Simulation summary

| Compound | Space group | Theory | Volume [Å³ per atom] |
|---|---|---|---|
| trigonal MgLaCuP2 | P3m1, #156 | PBEsol+D3(BJ) | 19.4 |